DFT results

r2SCAN predicts that SnGa3Zr2 (Pmma, no. 51) has a mean atomic volume of 19 Å3/atom.
r2SCAN predicts that K2La4Ti4O15 (P4/mmm) has a computed smallest direct band-gap energy Eg,dir of 1.63 eV.
r2SCAN predicts that TiCu3NaSe4 (P-43m, no. 215) has a net spin moment of 0.0 μ_B/atom.
PBE barriers and bonds in kinetic Monte Carlo predicts that Au on Pd(100) at +2% strain, at 360 K and 0.2 ML/s has a decimal logarithm of the island density per square centimetre of 12.70 and an uncoated seed fraction at a nominal thickness of 1 ML of 2.64 %.
r2SCAN+rVV10 gives Pb2TlCl4F3 (C2/m, no. 12) a mean atomic volume of 25 Å3/atom.
HSE06 gives MgY2Se4 spinel a computed smallest direct band-gap energy Eg,dir of 2.17 eV.
r2SCAN gives the (01-13) surface of Si4BC4P (P3m1) (remark: may be polar) a surface energy σ of 3.0 J m⁻².
r2SCAN gives NaHf4P5 (C2/m) a crystal density of 7.97 g/cm³, a decomposition energy ΔEd (compound minus competing phases) of 18 meV/atom, a cohesive energy of 5.58 eV atom⁻¹ and a N(EF) of 0.30 per eV per atom.
r2SCAN+rVV10 gives AlSrH4I (P4/n, no. 85) a mean atomic volume of 20 Å3/atom.
LDA predicts that Pt on P on 3-plane AlP on Si(110) has an n-type Schottky barrier height of 1.01 eV, a log10 of the density of states at midgap of 13.31 per eV and cm² and a work per unit area to separate the interface into two free surfaces of 2.08 J m⁻².
r2SCAN gives ZrPrN2 (R-3m, no. 166) a ΔHf of -1.8 eV atom⁻¹.
As measured, CdGa2S4 (I-4) has a band gap of 3.4 eV (indirect, optical absorption). HSE06+D3 gives cadmium thiogallate (P-4m2, no. 115) a computed band gap Eg of 1.8 eV.
r2SCAN gives Zn3S2Cl2 (Cm) a decomposition energy ΔEd (compound minus competing phases) of 63 meV/atom.
PBEsol predicts that Si: silicon with 2 P added and 3 Si removed, structure 256dfe has an energy change from the start of 0.40 eV.
PBE-D4 gives Mg(pyrazine)[Pt(CN)4] at −1.1% strain a −ΔE_ads(SO2) of 69.6 kJ/mol, a −ΔE_ads(CO2) of 39.8 kJ/mol, a ρ_calc of 1.69 g/cm³ and a limiting pore aperture of 4.0 Å.
PBE predicts that a surface with HO–Si(NH)–O–Si–CN dimers under −1% strain has a sum of the strain and steric energies of 0.72 eV per dimer and an IE of 6.16 eV.
r2SCAN predicts that the (211) surface of NaPtAs (I41md) has a surface energy σ of 0.6 J m⁻².
r2SCAN+rVV10 predicts that Os2YSi2 (I4/mmm, no. 139) has a net spin moment of 0.0 μ_B/atom.
r2SCAN+rVV10 predicts that CaBe2Sb2 (P-3m1) has a crystal density of 4.57 g/cm³, a decomposition energy ΔEd (compound minus competing phases) of 43 meV/atom and a cohesive energy of 3.51 eV atom⁻¹.
r2SCAN predicts that Os2USi2 (I4/mmm, no. 139) has a crystal density of 13.44 g/cm³, a decomposition energy ΔEd (compound minus competing phases) of -91 meV/atom, a cohesive energy of 6.89 eV atom⁻¹ and a N(EF) of 0.61 per eV per atom.
a learned potential, which relaxed it where DFT didn't predicts that CsPtSb (P63/mmc) has a volume V from ML-potential-only geometry optimization of 33.53 Å3/atom, a ML-potential formation energy at its own relaxed geometry of -0.315 eV atom⁻¹ and an energy above the hull after geometry optimization with a machine-learning force field alone of 146 meV/atom.
r2SCAN gives the (0001) Ag4Pd9Ba4H2 surface (R-3m, no. 166) a work function Φ of 1.7 eV.
r2SCAN+rVV10 predicts that Ge9As (P3m1, no. 156) has a ΔHf of 0.1 eV atom⁻¹.
PBEsol gives GaN: GaN with 1 Mg and 1 Zn added, and 2 Ga and 1 N removed, structure d6d0a7 an energy change from the start of -0.96 eV.
In the lab, Zn(OH)2 (P-3m1) shows a density of 4 g/cm³ (CdI2 type (C6), high-pressure form, powder, synthesised above 120 kbar at 400 C). r2SCAN+rVV10 gives zinc(II) hydroxide (P-3m1, no. 164) a crystal density of 4.18 g/cm³, a decomposition energy ΔEd (compound minus competing phases) of 17 meV/atom and a cohesive energy of 3.70 eV atom⁻¹.
HSE06, with the vacuum from r2SCAN+rVV10 predicts that the (110) AlCuSiTe4 surface (I-4, no. 82) has an IP_HSE06 of 5.80 eV and a depth of the HSE06 conduction band edge below the vacuum level at the most stable surface of 4.20 eV.
HSE06 predicts that ScCs3ICl5 (P2_1/m, no. 11) has a computed band gap Eg of 4.7 eV.
HSE06 gives SrCa2V2O8 (R-3) a computed band gap Eg of 5.3 eV.
r2SCAN gives the (0001) Nb2LiCS2 surface (P-3m1, no. 164) a work function Φ of 2.0 eV.
PBE with harmonic transition-state theory and trapping predicts that hydrogen dissolved in Rh alloyed with 2 ppm Pt at 135 °C under +1.5 GPa (remark: positive pressure is hydrostatic tension) has a log10 of the effective diffusion coefficient in m² s⁻¹ of -12.15 and a base-10 logarithm of the permeability coefficient in mol/(m s Pa^½) of -14.91.
r2SCAN+rVV10 predicts that AcCsTe2 (R-3m, no. 166) has a crystal density of 5.59 g/cm³, a decomposition energy ΔEd (compound minus competing phases) of -110 meV/atom and a cohesive energy of 4.17 eV atom⁻¹.
r2SCAN+rVV10 gives CaNaSb (F-43m, no. 216) a computed band gap Eg of 1.9 eV.